DFT results

*BHCl2 → *BHCl + *Cl over Ni(111); rev-vdW-DF2 (remark: this method missed its lab check); activation barrier from the adsorbed reactant: 0.12 eV; energy of the transition state relative to the gas-phase reactant: -1.40 eV
a-InGaZnO4 (low density, 4.75 g/cc), O atom (bonded to 2 In and 1 Zn; 3.94 Å from the defect) at interstitial H (charge -1; as H on metal; nearest metals Ga at 1.7 Å, Zn at 1.7 Å, Zn at 3.4 Å, In at 3.6 Å and Zn at 3.6 Å); r2SCAN (remark: such values missed their lab check; a learned potential made the glass; usually not the lowest form at this charge); quadrupole coupling C_Q of ¹⁷O: 4.73 MHz; field-gradient asymmetry η: 0.52
Ni-site Ru at the [1-10] symmetric tilt Σ3 (112) grain boundary in CsCl-type NiAl, one solute atom per 0.80 nm²; r2SCAN (remark: not checked against measurements); Rice-Wang change in the work of separation per solute atom (negative if embrittling) (solute at its most stable site on either fracture surface): 0.00 eV; change in the work of separation per area (solute at its most stable site on either fracture surface): 0.00 J/m²; free-surface segregation energy from a substitutional site in bulk NiAl (negative if bound) (solute at its most stable site on either fracture surface): -0.11 eV
gas-phase reaction AlH2(CH3O) → AlH2 + CH3O; rev-vdW-DF2//PBE0-D3(BJ) (remark: not checked against measurements); reaction enthalpy at 298 K: 458.6 kJ/mol
Rh(C2H5)(PF3)2* on Al/Rh-terminated RhAl(110); rev-vdW-DF2 (remark: this method missed its lab check); formation energy (against Rh(s), CH4(g), HF(g), PH3(g) and H2(g)): -3.67 eV
post-reaction complex of the ligand exchange PtCl2(CO)2 + AlH(CH3)2 → PtHCl(CO)2 + Al(CH3)2Cl in the gas phase, singlet; ωB97X-D3(BJ); entropy at 298 K and 1 bar relative to the separated reactants: -161.8 J/(mol K); Cl-Al distance (additional bond between the two reactants): 2.39 Å; Cl-Al Mayer bond order (additional bond between the two reactants): 0.49; total Hirshfeld charge on the first reactant's atoms: 0.07 e
amorphous SiO2 surface bearing 4.1 OH groups per nm², reaction Mo(CO)6 → Mo(CO)5* + CO at a full inhibitor layer of 2,2,6,6-tetramethyl-3,5-heptanedione (enol) (bound by Hthd + OH* → C11H19O2* + H2O; 1.4 per nm²), 1.45 nm² cell; r2SCAN+rVV10 (remark: not checked against measurements; one patch of a glass that a learned potential made; the reference layer relaxed to a lower form; the slab has a lower form); reaction energy (from the separated reactants to the adsorbed products): 0.68 eV
bixbyite diindium trioxide in Ia-3, no. 206, Zn incorporated on the In sublattice, charge +1, spin 1, on the In site with 6 O at a mean 2.19 Å, about C2 symmetry, nucleus: In with 6 O at 2.14 to 2.21 Å, 2.16 Å from the atom with the most spin, mean of 2 alike; r2SCAN on HSE06 geometries (remark: a lower, rearranged state exists); quadrupole coupling eQVzz/h of ¹¹⁵In: -79.8 MHz; net spin on the atom (in its Voronoi cell): -0.009 electrons
gas-phase dissociative electron attachment e⁻ + ZnMe(NSi2H6) → Zn(NSi2H6) + CH3⁻; CCSD(T)//ωB97X-D3(BJ) (remark: not checked against measurements); thermochemical threshold energy at 0 K: 3.28 eV
the gas-phase dissociative electron attachment e⁻ + ZnMeEt → ZnEt⁻ + CH3; CCSD(T)//ωB97X-D3(BJ) (remark: not checked against measurements); thermochemical threshold energy at 0 K: 2.34 eV
monoclinic gallium sesquioxide, N incorporated on the O sublattice complexed with a native Ga interstitial, charge +2, on the Ga site with 4 O at 1.84 to 1.87 Å and the O site with 3 Ga at 1.84 to 1.94 Å, atom: O with 4 Ga at 1.89 to 2.07 Å, 2.0 Å from the defect; r2SCAN ΔSCF (remark: such values missed their lab check); core-level O 1s binding-energy shift (relative to the same site in the perfect crystal): 1.24 eV; core-level O 1s binding-energy shift (relative to the mean over O's sites in the perfect crystal): 1.02 eV; initial-state part of the O 1s shift (relative to the same site in the perfect crystal): 1.40 eV; final-state (screening) part of the O 1s shift (relative to the same site in the perfect crystal): -0.16 eV
the gas-phase ion-pair formation e⁻ + ZnMeEt → ZnMe⁻ + C2H5⁺ + e⁻; B2GP-PLYP-D3(BJ)//ωB97X-D3(BJ) (remark: not checked against measurements); thermochemical threshold energy at 0 K: 10.14 eV
m-zirconium(IV) oxide, interstitial H atom, charge -1; r2SCAN; Bader charge of O (one atom 2.6 Å from the defect's centre, the higher in value of 2 sorts there): -1.30 e; Bader charge of O (one atom 2.9 Å from the defect's centre): -1.31 e; Bader charge of Zr (one atom 3.1 Å from the defect's centre): 2.65 e; Bader charge of Zr (mean over 2 atoms 3.2 Å from the defect's centre): 2.66 e; Bader charge of O (one atom 3.6 Å from the defect's centre): -1.29 e; Bader charge of O (one atom 3.9 Å from the defect's centre): -1.35 e
t-phase ZrO2 (space group P42/nmc) with 6.25 cation% Si, clamped to the polar phase's (111) plane at -3% biaxial strain, in its own lowest orientation, one quasi-random Zr30Si2O64 cell; r2SCAN+rVV10 (remark: the tetragonal cell is distorted, and is tetragonal only on average); mean Born effective charge of Si: 3.91 e; mean Born effective charge of Zr: 5.35 e; mean Born effective charge of O: -2.63 e
interstitial Rb atom in fluorinated silicate glass (SiOF) containing 7% F, Fermi level at mid-gap; r2SCAN+rVV10 on r2SCAN geometries (remark: not checked against measurements; the glass is a bond-switching model); most stable charge state: 1 e
aqueous reaction of water with the SiGe model cluster SiH3-GeH3 that breaks the Si–Ge bond, 3 further explicit waters, in pure water, direct path with no adduct; ωB97M-V/C-PCM//B3LYP-D4 (remark: this method missed its lab check); Gibbs energy of the reactant complex relative to the separated reactants (25 °C): 31.1 kJ/mol; Gibbs energy of the first transition state relative to the separated reactants (Si-O forms, Si-Ge breaks and 2 H transfers, 25 °C): 116.7 kJ/mol; Gibbs energy of the intermediate relative to the separated reactants (with the bond broken and a new group on the center, 25 °C): 104.1 kJ/mol; Gibbs energy of the product complex relative to the separated reactants (25 °C): -40.3 kJ/mol